Within r2SCAN+rVV10 shifted to the HSE06 gap, C8H4O6U (C2/c, monoclinic) is found to have an energy at which direct absorption first reaches 1 per micrometre of 3.70 eV, a theoretical onset energy in excess of the band gap E_g of 0.26 eV, an energy at which direct absorption first reaches 10 per micrometre of 3.97 eV, an α_direct at λ = 589 nm of 0.00 per μm and a theoretical maximum power conversion efficiency of a 0.5 μm thick solar cell from direct absorption of 0.8 %.
Within r2SCAN meta-GGA, CaAlAs (Pnma) is found to have an ω_p of 0.93 eV, a root-mean-square Fermi velocity of 3.52 ×10⁵ m/s, an electrical resistivity times electron MFP of 217 ×10⁻¹⁶ Ω m², an ω_p,min of 0.80 eV, a highest plasma frequency ω_p in any direction of 1.12 eV and a ρλ along the most favorable axis of 155 ×10⁻¹⁶ Ω m².
TaNb2MoCo2 (Fmm2, orthorhombic) was studied in r2SCAN meta-GGA, where its theoretical E_g^SOC equals 0.00 eV.
Within r2SCAN+rVV10, NbVSe4 (P2/m, monoclinic) is found to have a volume of 22.0 A^3/atom.
LiEu3O4 (Pnma) was studied in r2SCAN meta-GGA, where its formation energy equals -2.95 eV atom⁻¹.
Within r2SCAN meta-GGA, Li3Y2PaS6 (C2/m, monoclinic) is found to have a volume of 20.5 A^3/atom.
CoPd3Au (Cm, monoclinic) was studied in r2SCAN meta-GGA, where its total magnetic moment per atom equals 0.55 μB per atom.
Within r2SCAN+rVV10, Ca2FeRuB2 (P-4m2) is found to have an ε″ (interband, 0.5 eV) of 42, an ε″ (interband, 0.75 eV) of 39, an ε″ (interband, 1 eV) of 22, an ε″ (interband, 1.25 eV) of 23, an ε″ (interband, 1.5 eV) of 14 and an ε″ (interband, 2 eV) of 10.
Within r2SCAN+U+rVV10, Cu2RhBr6 (C2/m, monoclinic) is found to have an ω_p of 1.24 eV, a root-mean-square Fermi velocity of 1.59 ×10⁵ m/s, an electrical resistivity times electron MFP of 57.6 ×10⁻¹⁶ Ω m², an ω_p,min of 0.35 eV, a highest plasma frequency ω_p in any direction of 1.99 eV and a ρλ along the most favorable axis of 23.7 ×10⁻¹⁶ Ω m².
Within r2SCAN meta-GGA, NbCr3Ga2C2 (P3m1) is found to have a L* of 77, a colour parameter a* of 0.00, a color parameter b* of 4 and a chroma (C*_ab) of 4.
CeFe3B2 (Cmmm, orthorhombic) was studied in r2SCAN meta-GGA, where its real permittivity ε′ at 633 nm equals -0.87 and its imaginary part of the relative permittivity at 633 nm equals 24.
Within r2SCAN meta-GGA, MnFe2Ir (P4/mmm, tetragonal) is found to have a distance between nearest iron atoms of 2.58 Å and a distance between the nearest manganese and iridium atoms of 2.58 Å.
YHgTl (P-3m1) was studied in r2SCAN meta-GGA, where its volume equals 25.8 A^3/atom.
Cu4GaGe (Cmcm) was studied in r2SCAN meta-GGA, where its spectral width of the hyperbolic regime equals 0.00 eV and its mean imaginary part of the interband dielectric function from 800 to 2500 nm equals 46.
Within r2SCAN meta-GGA, Ca2Mg2Zn15 (R-3m, rhombohedral) is found to have a magnitude of e²qQ/h at the Mg site of 3.14 MHz and a highest nuclear quadrupole resonance frequency of magnesium of 0.941 MHz.
Within r2SCAN meta-GGA, NbCo3 (R-3m, rhombohedral) is found to have a distance between nearest cobalt atoms of 2.43 Å and a distance between the nearest niobium and cobalt atoms of 2.55 Å.